Simulation summary

crystal, symmetry, functional, maximum spin magnetic moment on a single atom [Bohr magnetons], observed
MnSeO4, Cmcm, LDA, 4.331, "ordered moment 4.76 μB (α, NiSO4 type, for Mn, 5 K, neutron diffraction)"